Calculated properties

Crystal	Symmetry	System	Theory	Result
FeGa2Al6	-	(10-10) film, about 12 Å thick (on the ordered crystal's own axes), with In for the outermost Al	r2SCAN	density of states within about 0.2 eV of the Fermi level 0.347 states/eV per atom; spin polarisation near the Fermi level -11.94 %; largest spin moment on one atom 1.122 μB
CuRh5	P4/mmm, No. 123	(110) face, 5.7-Å-thick slab	r2SCAN+rVV10+SOC	density of states within about 0.2 eV of the Fermi level 1.661 states/eV per atom
Ni2Pt2CoMn	P2/m, No. 10	(001) face, 12.7-Å-thick slab	HSE06	density of states within about 0.2 eV of the Fermi level 0.221 states/eV per atom; spin polarisation near the Fermi level -15.71 %; largest spin moment on one atom 4.006 μB
IrK2Cl2Br4	C2/m, No. 12	(001) face, 11.7-Å-thick slab	PBEsol	density of states within about 0.2 eV of the Fermi level 0.748 states/eV per atom; spin polarisation near the Fermi level -53.42 %; largest spin moment on one atom 0.503 μB